## bare (111) face of copper, reaction [C4H10O3Si]H* + Ru(EtCp)2 → [C4H10O3Si]Ru(EtCp)* + EtCpH (Ru(EtCp)2 = bis(ethylcyclopentadienyl)ruthenium) at a full inhibitor layer of butyltrihydroxysilane (bound by Si(nBu)(OH)3 → SiC4H11O3* + ½ H2; 5.4 per nm²), less one molecule per cell,, 1.48 nm² cell, gas at 10 Pa
transition-state theory on rev-vdW-DF2//r2SCAN+rVV10 results
remark: not checked against measurements; from a constrained structure, not a true saddle; the reference layer relaxed to a lower form; with estimated vibrations
log10 of the surface reaction rate constant relative to the adsorbed state, k in s⁻¹, T = 250 °C: -30.3